Within DFT (PBEsol), the AlB2P2As(100) surface (C2) (5.1 Å film) is found to have an electron work function of 4.93 eV.
MgNbZn2 (P4/mmm) was studied in DFT (PBEsol), where its elastic stiffness constant C13 equals 81.79 GPa, its elastic stiffness constant C33 equals 112.7 GPa, its elastic stiffness constant C44 equals 100.6 GPa, its Hill-averaged Poisson ratio equals 0.270, its longitudinal wave speed cL in a polycrystal equals 5.154 km/s and its shear sound speed (polycrystalline) equals 2.895 km/s.
the Ta2RuFe3(10-10) surface (P6_3/mmc) (4.1 Å film) was studied in DFT (PBEsol), where its electron work function equals 4.38 eV.
the NpS2(001) surface (P4/nmm) (14.9 Å film) was studied in DFT (r2SCAN), where its magnetic moment per atom equals 1.26 μ_B/atom.